First-principles data

compound  space group  system  functional  remark  result
Ta3Nb5Au2  Amm2  -  PET-MAD-S 1.6 (machine-learned potential)  without LO-TO splitting  top zone-centre optical mode 204 cm^-1
Ba2CuAuO4  P4/mmm  -3% biaxial strain in the (100) plane  SevenNet-0 (machine-learned potential)  -  cell volume per atom 17.3 A^3/atom
IrPTe  P213  -  DFT-PBEsol  -  CBM effective mass 0.58 m_e
Ag₂BC₂  I4/mmm  -  PET-OMat-S (machine-learned potential)  -  enthalpy of formation 1.15 eV atom⁻¹
KLaIn₂Br₆  R3  -  DFT-HSE06  -  lowest Γ-point phonon frequency excluding acoustic modes (imaginary reported as negative) 34.02 cm^-1
Sr2ScTaO6  P4/mmm  -  DFT-PBEsol  -  elastic stiffness constant C33 355.9 GPa; elastic stiffness constant C44 84.43 GPa; Hill-averaged Poisson ratio 0.249; longitudinal wave velocity of the polycrystalline aggregate 6.883 km/s; aggregate shear-wave velocity VS 3.981 km/s; θD^el 556.4 K
Mg₂HfO₄  Fd-3m  under 16 GPa pressure  DFT-r2SCAN  -  lowest Γ-point phonon frequency excluding acoustic modes (imaginary reported as negative) 136.9 cm^-1; Tr(κL)/3 at 300 K 24.29 W/(m·K); average κL at 300 K (isotopically pure) 24.82 W/(m·K)
In₂Al₂AsP₃  P-4m2  -  DFT (LDA)  -  cell volume per atom 22.8 A^3/atom